DFT results

Within r²SCAN, ZrTi₂Ge (space group Cmcm) is found to have a crystal density of 5.97 g cm⁻³, an energy relative to competing phases of 4 meV atom⁻¹, a cohesive energy of 5.35 eV atom⁻¹ and a density of states at the Fermi energy of 0.69 per eV per atom. ZnGa₂SiAs₄ (space group I-4) was studied in r²SCAN, where its volume per atom equals 22.1 Å3/atom. CuZnW₂O₈ (space group P1) was studied in harmonic phonons (r2SCAN+U, with PBEsol+U's Born charges), where its softest zone-centre optic mode frequency (r²SCAN+U, negative when imaginary) equals 83 cm-1, its r²SCAN+U mean phonon frequency ⟨ω⟩ equals 381 cm-1, its zero-point energy (r2SCAN+U) equals 70.8 meV atom⁻¹, its upper limit of the r²SCAN+U phonon spectrum equals 924 cm-1 and its harmonic CV per unit volume at 298 K from r2SCAN with a Hubbard U correction equals 2.781 MJ/(m³·K). Within r²SCAN, Y₅Ir₄Si₁₀ (space group P4/mbm) is found to have a formation energy per atom of -0.95 eV atom⁻¹. Within r²SCAN, Sc₃GeTe₂ (space group Fddd) is found to have a formation energy per atom of -1.26 eV atom⁻¹. Within r2SCANh, Ba₃CdTa₂O₉ (space group P-3m1) is found to have a low-frequency dielectric constant of 42.1. ScIrSb (space group Pnma) was studied in r²SCAN, where its formation energy per atom equals -0.89 eV atom⁻¹. LaNi₄Pt (space group Cmmm) was studied in r²SCAN, where its formation energy per atom equals -0.45 eV atom⁻¹. Ho₃Cu₆Sn₅ (space group Immm) was studied in r²SCAN, where its intraband plasma energy at the r2SCAN level equals 3.40 eV, its electrical resistivity of a square nanowire 8 nm wide at 300 K (r2SCAN) equals 38.9 micro-ohm cm, its phonon contribution to the electrical resistivity at 77 K (Ziman formula) equals 6.08 micro-ohm cm, its Drude relaxation time at 300 K (r2SCAN) equals 14.1 fs, its phonon-limited (1/ρ)(dρ/dT) at T = 300 K from r2SCAN equals 0.346 % per K and its r2SCAN electrical resistivity anisotropy ratio (max/min) equals 2.16. Within r2SCAN+rVV10, GeAs₂ (space group Pbam) is found to have a formation energy per atom of -0.06 eV atom⁻¹. V₆Mo (space group R-3) was studied in r²SCAN, where its modulus of rigidity (G) equals 46 GPa and its Young modulus equals 128 GPa. Within r²SCAN, RaCa2Y6O12 (space group P-6) is found to have a net spin moment of 0.00 Bohr magnetons per atom.